DFT results

Task: estimate the HSE06 result for LiSr2AgSe2F2 (P-4m2).
Answer: formation energy per atom -2.40 eV per atom